DFT results

the aqueous cleavage of the Si-Si bond of SiH(OH)-SiH2 in the ring SiH(OH)(SiH2)5 (a cluster model of amorphous silicon) by F⁻, 3 further explicit waters, etchant at 1 mol/L, associative path by B3LYP-D4/C-PCM (remark: this method missed its lab check; rough, as its top isn't a saddle) -> Gibbs energy rise at 25 °C (between the two points that set ωB97M-V's barrier) 72.8 kJ/mol
Si-Si bond cleavage in Si(SiH$_{3}$)(OH)$_{2}$-SiH$_{3}$ (a cluster model of silicon) by HF$_{2}$⁻ in aqueous solution, without additional explicit water molecules, etchant 1 mol L⁻¹, associative route by B3LYP-D4/C-PCM (remark: this method missed its lab check; with so few waters the barrier may be far off) -> Gibbs energy rise at 25 °C (between the two points that set ωB97M-V's barrier) 60.0 kJ/mol